Calculated properties

Formula; System; Theory; Remark; Minimum energy thermochemically required for the reaction at 0 K [eV]
the gas-phase dissociative electron attachment e⁻ + BMe2(NiPr2) → BMe2 + NiPr2⁻; -; B2GP-PLYP-D3(BJ)//ωB97X-D3(BJ); not checked against measurements; 4.32
gas-phase dissociative ionization e⁻ + ZrCl(NMe2) → ZrCl + NMe2⁺ (rearranged) + 2 e⁻; -; ωB97M-V//ωB97X-D3(BJ); "not checked against measurements; a ground state's spin is unsure"; 9.72
gas-phase dissociative ionization e⁻ + Cu(nacnac)(C2H4) → Cu(nacnac) + C2H4⁺ + 2 e⁻; nacnac: N,N'-dimethyl-2,4-pentanediiminato; r²SCAN-D4//ωB97X-D3(BJ); not checked against measurements; 11.87
gas-phase dissociative electron attachment e⁻ + LaCl2(OEt) → LaCl(OEt)⁻ + Cl; -; PBE0-D3(BJ)//ωB97X-D3(BJ); not checked against measurements; 4.41
gas-phase dissociative ionization e⁻ + Hf(EtCp)(NMe2)3 → Hf(EtCp)(NMe2)2 + NMe2⁺ (rearranged) + 2 e⁻; -; r²SCAN-D4//ωB97X-D3(BJ); not checked against measurements; 9.61
the gas-phase ion-pair formation e⁻ + SiCl2(thf) → SiCl2⁻ + THF⁺ + e⁻; thf: tetrahydrofuran; CCSD(T)//ωB97X-D3(BJ); not checked against measurements; 9.06
the gas-phase dissociative ionization e⁻ + Mg(NH2)(NHtBu) → Mg(NH2)⁺ + NHtBu + 2 e⁻; -; PBE0-D3(BJ)//ωB97X-D3(BJ); not checked against measurements; 10.32
gas-phase dissociative ionization e⁻ + ScH(iPr)2 → Sc(iPr)2 + H⁺ + 2 e⁻; -; CCSD(T)//ωB97X-D3(BJ); not checked against measurements; 16.91
gas-phase dissociative electron attachment e⁻ + CrCp(NH2) → CrCp⁻ + NH2; -; ωB97M-V//ωB97X-D3(BJ); not checked against measurements; 2.89
the gas-phase dissociative ionization e⁻ + LaCp2H → LaCp2 + H⁺ + 2 e⁻; -; PBE0-D3(BJ)//ωB97X-D3(BJ); not checked against measurements; 16.40
gas-phase dissociative ionization e⁻ + PMe2(SiMe3) → PMe2 + SiMe3⁺ + 2 e⁻; -; ωB97M-V//ωB97X-D3(BJ); not checked against measurements; 9.18
the gas-phase dissociative electron attachment e⁻ + Cr(CO)4(SMe2) → Cr(CO)4⁻ + Me2S; -; r²SCAN-D4//ωB97X-D3(BJ); not checked against measurements; -0.39
gas-phase dissociative ionization e⁻ + SbH2(OtBu) → SbH2 + OtBu⁺ (rearranged) + 2 e⁻; -; CCSD(T)//ωB97X-D3(BJ); not checked against measurements; 8.74
gas-phase ion-pair formation e⁻ + GaMePh → GaPh⁺ + CH3⁻ + e⁻; -; CCSD(T)//ωB97X-D3(BJ); not checked against measurements; 9.07
gas-phase dissociative electron attachment e⁻ + LaEt3 → LaEt2 + C2H5⁻; -; B2GP-PLYP-D3(BJ)//ωB97X-D3(BJ); not checked against measurements; 3.02
gas-phase dissociative ionization e⁻ + GaMe2(OAc) → GaMe(OAc) + CH3⁺ + 2 e⁻; -; CCSD(T)//ωB97X-D3(BJ); not checked against measurements; 13.19
gas-phase dissociative electron attachment e⁻ + MgCp(OtBu) → MgCp + OtBu⁻; -; ωB97M-V//ωB97X-D3(BJ); not checked against measurements; 2.44
gas-phase ion-pair formation e⁻ + CoCp(SMe2) → CoCp⁻ + Me2S⁺ + e⁻; -; B2GP-PLYP-D3(BJ)//ωB97X-D3(BJ); "not checked against measurements; a structure keeps a stray imaginary mode"; 9.27
gas-phase dissociative electron attachment e⁻ + CrO2(OEt)2 → CrO2(OEt) + OEt⁻; -; B2GP-PLYP-D3(BJ)//ωB97X-D3(BJ); "not checked against measurements; the double hybrid and the other functionals disagree; spin-contaminated"; 4.22
the gas-phase ion-pair formation e⁻ + SbCl3(thf) → SbCl2(thf)⁺ + Cl⁻ + e⁻; thf: tetrahydrofuran; ωB97M-V//ωB97X-D3(BJ); not checked against measurements; 6.24
the gas-phase dissociative ionization e⁻ + W(O)Et4 → WEt4 + O⁺ + 2 e⁻; -; ωB97M-V//ωB97X-D3(BJ); not checked against measurements; 20.12
the gas-phase dissociative electron attachment e⁻ + Zr(tBu)(OMe)3 → Zr(tBu)(OMe)2⁻ + OCH3; -; B2GP-PLYP-D3(BJ)//ωB97X-D3(BJ); not checked against measurements; 4.87
gas-phase dissociative ionization e⁻ + Ni(EtCp)H → Ni(EtCp) + H⁺ + 2 e⁻; -; CCSD(T)//ωB97X-D3(BJ); not checked against measurements; 16.43
the gas-phase dissociative electron attachment e⁻ + NbF4(NEtMe) → NbF4⁻ + NEtMe; -; PBE0-D3(BJ)//ωB97X-D3(BJ); not checked against measurements; 1.60